DFT results

Compound & Space group & System & Theory & Remark & Work function [eV] & experimental value \\
\hline
W₃Ta₂Ti(100) surface & P2/m, no. 10 & 11.2 Å thin film & DFT-PBE & - & 3.81 & - \\
MoTaS₄ & C2/m, no. 12 & atomically thin sheet, number of layers: 2 & DFT-PBE & - & 6.00 & - \\
NiPtSi₂(110) surface & P4mm, no. 99 & 6.9 Å thin film & DFT-PBE & - & 5.00 & - \\
PtIrSi₂(100) surface & Pmn2₁, no. 31 & 7.1 Å thin film & r2SCAN+rVV10 & - & 5.02 & - \\
Au2InSnBi2 & R3m & (11-20) surface, 9.4 Å film & DFT-PBE & - & 4.09 & - \\
molybdenum monocarbide (MoC) & F-43m, no. 216 & (110) facet, 11.5 Å thin film & DFT-PBEsol & - & 4.92 & MoC (phase not stated): work function 3.8 eV \\
IrPd2NiGe2 & P4/nmm & (100) surface, 5.6 Å film & DFT-PBEsol & - & 4.85 & - \\
fcc copper(110) surface & - & 8.8 Å thin film & WC & - & 4.44 & work function 4.5 eV (single crystal, (110) face, angle-resolved photoemission) \\
cobalt (Co) & Fm-3m, no. 225 & (111) facet, 18.0 Å thin film & DFT-PBEsol & - & 5.19 & Co (fcc, Fm-3m): work function 5 eV \\
Mn3Zn2Al & P4/mmm & (110) surface, 5.8 Å film & DFT-PBE & - & 4.29 & - \\
molybdenum diarsenide (MoAs₂) & C2/m, no. 12 & (100) facet, 11.9 Å thin film & DFT-PBE & - & 4.53 & - \\
InSe & - & Pb substituting for In in a sheet, 1 in 18 & DFT (LDA) & - & 5.09 & - \\
Cr₂WNbN₂(100) surface & P4/nmm, no. 129 & 4.5 Å thin film & DFT-PBE & doubtful & 4.26 & - \\
rhombohedral antimony(10-11) surface & R-3m, no. 166 & 18.0 Å thin film & PBE+D3(BJ) & - & 4.46 & Sb (R-3m): work function 4.56 eV (mean of literature values, surface cleanliness less certain) \\
TaMoN2 & - & (10-10) film, about 7 Å thick & DFT-PBEsol & - & 4.46 & - \\
iron (Fe) & - & (001) thin film, about 7 Å thick, with titanium in place of the outermost iron & DFT-PBE & doubtful & 3.86 & - \\
NiCoSi(010) surface & Pnma, no. 62 & 5.5 Å thin film & DFT-PBEsol & - & 5.01 & - \\
NiCo(10-10) surface & R-3m, no. 166 & 5.6 Å thin film & optB88-vdW & - & 4.50 & - \\
InN & - & (110) film, about 8 Å thick & DFT-HSE06 & doubtful: this k-mesh is coarse for a metal & 4.77 & - \\
InBi₂SbTe₆ & - & Pb_Bi center (site 1 of 2) in a sheet, on 1 of 4 sublattice sites & HSE03 & doubtful & 5.25 & - \\
Ge5SiAsP5 & - & S substituting for P (site 2 of 5) in a sheet, 10% S & DFT-r2SCAN & doubtful & 4.04 & - \\
Cu₂Pt(100) surface & P2₁/m, no. 11 & 8.9 Å thin film & DFT-r2SCAN & - & 5.23 & - \\
4H hexagonal elemental silver(0001) surface & - & 16.5 Å thin film & PW91 & - & 4.44 & Ag (Fm-3m): work function 4.3 eV (approximate) \\
Al₂GaAs₃(001) surface & Immm, no. 71 & 11.2 Å thin film & DFT (LDA) & - & 4.68 & - \\